crystal & space group & case & theory & remark & ¹⁷⁷Hf Fermi contact hyperfine interaction [MHz] & dipolar ¹⁷⁷Hf hyperfine coupling constant T (A∥ = a_iso + 2T) [MHz] \\
\hline
HfZrO4 & Pc & Y on Zr's site, polar orthorhombic phase, Hf and Zr in alternate (001) planes, charge 0, spin 1/2, about C1 symmetry, nucleus: Hf with 7 O at 2.03 to 2.28 Å, 4.53 Å from the atom with the most spin & PBEsol on HSE06 geometries & a lower, rearranged state exists; the isotropic part lacks core polarization & 0.09 & 1.87 \\
polar orthorhombic HfO2 & Pca21, #29 & La_Hf–Ta_Hf complex, charge +1, spin 1/2, about C1 symmetry, nucleus: Hf with 7 O at 2.03 to 2.28 Å, 4.0 Å from the atom with the most spin & PBEsol on HSE06 geometries & a lower, rearranged state exists; the electron may be partly the host's own; the isotropic part lacks core polarization & 7.34 & 5.19 \\